Computed values

crystal  space group  case  functional  remark  result
rhombohedral CuNi<sub>2</sub>IrSc<sub>4</sub>  R-3m, no. 166  Fe<sub>Ni</sub>, Fe doping level: 25%  r2SCAN  -  lattice parameter a 4.497 angstrom; cell length c 22.10 angstrom; mean distance between the dopant and its 14 nearest neighbours 2.919 angstrom; atomic volume change ΔΩ/Ω<sub>0</sub> -0.614 %
CoNi2Al2  I4/mmm  (001) surface, 7.2 Å film  PBEsol  -  surface energy σ 2.5 J m⁻²
trigonal PtB (platinum monoboride)  P-3m1, no. 164  (10-10) slab, d<sub>slab</sub> = 10.6 Å  MS-B86bl  -  workfunction 5.3 eV
AlB2-type magnesium diboride(10-11) slab  -  d<sub>slab</sub> = 8.5 Å  LDA  -  workfunction 3.8 eV
SrHI  -  S substituting for I in a sheet, 1 in 8  r2SCAN+rVV10  -  total spin moment per cell 1 μB; maximum local spin moment 0.666 μB
monoclinic Al<sub>2</sub>Ti<sub>6</sub>PN  C2/m, no. 12  -  PBEsol  -  incompressibility 135 GPa
monoclinic Al<sub>2</sub>Zn<sub>4</sub>Sc<sub>3</sub>  C2/m, no. 12  -  HSE06  -  density of electronic states g(E) within roughly 0.2 eV on either side of the Fermi level 0.509 states/eV per atom
trigonal SnTi<sub>2</sub>ZrS<sub>8</sub>  P3m1, no. 156  neutral Sn<sub>S</sub> (site 1 of 8), 36-atom host supercell  LDA  -  computed max. energy gap near E<sub>F</sub> 0.359 eV; computed electronic gap between occupied and empty levels 0.000 eV
LaZnSi  P63/mmc  Ge substituting for Si, 1 in 12  HSE06  doubtful: it includes the strain energy of another functional's geometry  ΔE<sub>sub</sub> -0.2 eV
tetragonal ordered Ba<sub>0.5</sub>Ca<sub>0.5</sub>PbSn<sub>2</sub>O<sub>6</sub>  P4/mmm, no. 123  -  r2SCAN  -  calculated density 7.689 g cm⁻³; mean nearest-neighbour (NN) spacing 2.207 angstrom; lattice parameter a 5.773 angstrom; cell length c 8.156 angstrom; mean nearest-neighbour (NN) distance of barium for a coordination number of 12 2.890 angstrom; mean nearest-neighbour (NN) distance of calcium for a coordination number of 12 2.861 angstrom
Cu5Zn2Al  -  (100) film, about 7 Å thick ({110} on the underlying tetragonal axes), with In for the outermost Al  HSE06  doubtful  density of electronic states g(E) within roughly 0.2 eV on either side of the Fermi level 0.286 states/eV per atom
monoclinic GaIn<sub>4</sub>AlSe<sub>6</sub>  Cm, no. 8  -  r2SCAN+D3(BJ)  -  E<sub>f</sub> -0.7 eV per atom
trigonal InHgTlCl<sub>6</sub>  P312, no. 149  -  HSE06  -  computed max. energy gap near E<sub>F</sub> 3.724 eV; computed electronic gap between occupied and empty levels 3.724 eV
NaLiZnSe2  C2/m  -  PBEsol  -  lowest Γ-point phonon frequency excluding acoustic modes (imaginary reported as negative) 52.22 cm^-1
triclinic MnCu<sub>4</sub>Si<sub>2</sub>S<sub>7</sub>  P1, no. 1  neutral V<sub>S</sub> (site 4 of 4), 28-atom host supercell  WC  -  total spin moment per cell 9.999 μB; maximum local spin moment 4.159 μB
triclinic ordered In<sub>0.75</sub>Al<sub>0.25</sub>Sb  P-1, no. 2  neutral H<sub>i</sub>, 32-atom host supercell  PBEsol  -  density of electronic states g(E) within roughly 0.4 eV on either side of the Fermi level 0.520 states/eV per atom
trigonal RhCuF<sub>6</sub>  P-31c, no. 163  neutral V<sub>Cu</sub>, 48-atom host supercell  HISS  doubtful: the cells may be in different spin or electronic states, so their differences needn't come from the stated change  computed max. energy gap near E<sub>F</sub> 1.550 eV; computed electronic gap between occupied and empty levels 1.083 eV; maximum local spin moment 1.285 μB
Sb4Se5S  -  sheet  LDA  -  computed band gap 0.8 eV
monoclinic GaPd<sub>6</sub>Ca<sub>2</sub>  C2/m, no. 12  Zn<sub>Pd</sub> (11-fold site), substituted fraction x = 1/24  HSE06  -  ΔE<sub>sub</sub> -0.1 eV
Np2Pt2In  P4/mbm  (100) surface, 11.4 Å film  r2SCAN+SOC  -  workfunction 3.2 eV
monoclinic ordered Zr<sub>0.5</sub>Ti<sub>0.5</sub>Te<sub>0.75</sub>SeS<sub>0.25</sub>  Pm, no. 6  -  HSE06+D3(BJ)  -  computed band gap 0.0 eV
rhombohedral Li<sub>2</sub>PbF<sub>6</sub> (lithium hexafluoroplumbate)  R3, no. 146  Mn<sub>Li</sub> (site 1 of 2), substituted fraction x = 1/8  PBEsol+DMFT  -  maximum dynamically screened moment of a d shell in the paramagnetic state 4.807 μB; largest instantaneous d-electron local moment 4.827 μB
trigonal Zn<sub>2</sub>Rh<sub>3</sub>Sb  P-3m1, no. 164  -  WC  -  density of electronic states g(E) within roughly 0.2 eV on either side of the Fermi level 0.553 states/eV per atom
monoclinic YP<sub>5</sub> (yttrium pentaphosphide)  P2<sub>1</sub>/m, no. 11  Hf<sub>Y</sub>, substituted fraction x = 1/6  r2SCAN+SOC  -  ΔE<sub>sub</sub> 1.7 eV